Computed values

PET-OMat-S (machine-learned potential) run on Cd5SeTe4 in R3m finished: bulk modulus = 36 GPa
GGA-PBEsol run on monoclinic Cs₃K₃Br₂ClI₃ in #8 finished: bulk modulus = 12 GPa
PET-OMAD-S (machine-learned potential) run on monoclinic Ga₂Al₂N₃Sb in #5 finished: bulk modulus = 128 GPa
rVV10 run on trigonal Sr₂SCl₂ in #164 (remark: doubtful: it relaxed to a cell whose proportions differ from the given one's by over 8%) finished: bulk modulus = 31 GPa